DFT results

Crystal; Case; Theory; Remark; Result
freestanding Ga2O3 membrane with (-201) faces and 6 cation layers, taken from the β polymorph (C2/m); indices based on a 12.2 × 3.0 × 5.8 Å unit cell, -2% in-plane biaxial strain, no adsorbates; r2SCAN+rVV10; not checked against measurements; "average net cation charge from Bader analysis in cation layer 1 from the surface, mean of both surfaces 1.94 e; average net cation charge from Bader analysis in cation layer 2 from the surface, mean of both surfaces 1.93 e; average net cation charge from Bader analysis in cation layer 3 from the surface, mean of both surfaces 1.95 e"
bare W(110); "reaction Mo(CO)6 → Mo(CO)5* + CO* at a full inhibitor layer of pyrrole (bound by pyrrole → C4H4N* + ½ H2; 4.7 per nm²), 1.48 nm² cell, gas at 10 Pa"; transition-state theory on optB88-vdW//r2SCAN+rVV10; "not checked against measurements; an unconfirmed saddle; the inhibitors move aside, over an unknown barrier; with estimated vibrations"; "log10 of the net rate per site in s⁻¹ at 150 °C, ignoring competing reactions -13.6; log10 of the net rate per site in s⁻¹ at 250 °C, ignoring competing reactions -11.5; log10 of the net rate per site in s⁻¹ at 350 °C, ignoring competing reactions -10.3"
scission of surface-bound CNH into surface-bound NH and a carbon adatom on the Co/Si termination of CoSi(100); -; optB88-vdW//rev-vdW-DF2; "not checked against measurements; the surface itself rearranges"; reaction energy for separately adsorbed reactants and products 0.71 eV
amorphous phase of In-Ga-Zn-O with 3:1:1 cation stoichiometry; "H atom (neighbours In at 1.91 Å (which has 4 O), In at 1.92 Å (5 O); nearest O at 2.32 and 2.56 Å) at interstitial H (charge -1; as H on metal; nearest metals In at 1.9 Å, In at 1.9 Å, Ga at 2.7 Å, Zn at 3.0 Å and Zn at 3.0 Å)"; HSE06 on r2SCAN geometries; "such values missed their lab check, which had only other elements; a learned potential made the glass; usually not the lowest form at this charge; includes a lasting rearrangement of the glass"; "electric quadrupole coupling constant C_Q of the ²H nucleus 0.037 MHz; asymmetry ηQ of the quadrupole coupling tensor 0.78"